Simulation summary

Crystal & Symmetry & System & Method & Remark & Result \\
\hline
GePtO4 & I41md, no. 109 & - & r²SCAN & - & hole mass (harmonic mean over directions) 1.836 m_e \\
TaNbP2O10 & Amm2, no. 38 & - & r²SCAN & - & static permittivity 25 \\
CdSnPAs & I212121, no. 24 & - & optB86b-vdW & doubtful: it includes the strain energy of another functional's geometry & energy of formation -0.1 eV/atom \\
Rb2H2S & C2/c, no. 15 & keeping the K2H2S lattice & B1WC & - & calculated band gap 4.5 eV \\
Cs3K3BrCl2I3 & Cm, no. 8 & - & r²SCAN & - & mean electronic relative permittivity 2.563; long-wavelength refractive index (mean over directions) 1.601 \\
InGa2BSb4 & Pm & - & HSE & - & volume 27 Å³/atom \\
ZrPtZn2 & Cmcm & - & SOGGA & - & volume 16 Å³/atom \\
Hf2MoCu & P4/mmm & on the lattice of Hf2MoPt & r²SCAN & - & resistivity times mean free path, ρλ (in the basal plane) 8.470 10⁻¹⁶ Ω m²; resistivity times mean free path, ρλ (along c) 9.654 10⁻¹⁶ Ω m² \\